1. hydroxylated h-La$_{2}$O$_{3}$(0001) slab carrying 10.0 OH groups per nm², band of the O-H stretch of weakly hydrogen-bonded OH bonded to two La (one mode per cell) at the reacting site before the step O-H* + HfCl4 → O-HfCl3* + HCl, A$_{cell}$ = 1.2 nm²: r²SCAN+rVV10 (remark: not checked against measurements; one of several forms of this termination) infrared intensity (per cell, field normal to the surface) 0.1 km/mol
2. Mo(110), with half a layer of O in threefold hollows (2×1), band of the Si-O stretch of O bonded to three Mo and Si (mixed with the symmetric Mo-O stretch of O bonded to three Mo and Si; one mode per cell) at the reacting site after the step SiMe3(NMe2) → SiMe3* + NMe2*, 1.1 nm² cell: r²SCAN+rVV10 (remark: not checked against measurements; the product may have lower forms) infrared intensity (per cell, field normal to the surface) 73 km/mol
3. amorphous SiO$_{2}$ with 4.1 OH/nm², band of the symmetric C-H stretch of CH3 bonded to O (one mode per cell) at the reacting site after the step O-H* + SiMe3(OMe) → O-SiMe2(OMe)* + CH4, A$_{cell}$ = 1.5 nm²: GGA-PBEsol (remark: not checked against measurements; one small patch, and a learned potential made the glass; the product may have lower forms) infrared intensity (per cell, field normal to the surface) 6.5 km/mol
4. β-Si3N4(0001) with 6.0 NH2 and 6.0 NH per nm², band of the symmetric N-H stretch of weakly hydrogen-bonded NH2 bonded to Si (3 modes per cell) at the reacting site before the step N-H* + Si(nPr)(OMe)3 → N-Si(nPr)(OMe)2* + MeOH, 1.5 nm² cell: r²SCAN+rVV10 (remark: not checked against measurements) infrared intensity (per cell, field normal to the surface) 0.0 km/mol
5. Si(100)-(2×1), with one H on each dimer atom, band of the bend of SiH bonded to three Si (8 modes per cell) at the reacting site before the step Si-H* + Mo(NtBu)2(NMe2)2 → Si-Mo(NtBu)2(NMe2)* + HNMe2, 1.2 nm² cell: GGA-PBEsol (remark: not checked against measurements) infrared intensity (per cell, field normal to the surface) 0.6 km/mol
6. bare (111)-oriented Rh, band of the symmetric C-H stretch of CH3 bonded to Al (one mode per cell) at the reacting site after the step AlMe3 → AlMe2* + Me*, A$_{cell}$ = 1.0 nm²: rev-vdW-DF2 (remark: not checked against measurements; the product may have lower forms) infrared intensity (per cell, field normal to the surface) 4.6 km/mol
7. hydroxylated (1-102) face of α-Al$_{2}$O$_{3}$ with 4.1 singly coordinated and 4.1 multiply coordinated OH groups per nm², band of the bend of OH bonded to three Al (the lower in wavenumber of 2 such; 3 modes per cell) at the reacting site before the step O-H* + SiMe3(NMe2) → O-SiMe3* + HNMe2, A$_{cell}$ = 1.2 nm²: GGA-PBEsol (remark: not checked against measurements; rough, from few k-points) infrared intensity (per cell, summed over both in-plane directions) 250 km/mol
8. Ir(111) surface with a (2×2) overlayer of O in fcc hollows at 0.25 ML coverage, band of the antisymmetric Ru-C stretch of CH bonded to two C and Ru (mixed with the skeletal bend at Ru bonded to 10 C; skeletal bend at C bonded to three C and Ru; the higher in wavenumber of 2 such; one mode per cell) at the reacting site after the step Ru(EtCp)2 → C14H17Ru* + H* (Ru(EtCp)2 dissociates at a C-H bond of an ethyl's CH3), A$_{cell}$ = 1.0 nm²: r²SCAN+rVV10 (remark: not checked against measurements; the product may have lower forms) infrared intensity (per cell, field normal to the surface) 1.3 km/mol